Simulation summary

* FePt12In3 (P4/mmm): MACE-MPA-0 (machine-learned potential) bulk modulus B0 198 GPa
* intermetallic NiAg6Al (P4/mmm): HSE06 DOS within ~0.2 eV of EF 0.320 states/eV per atom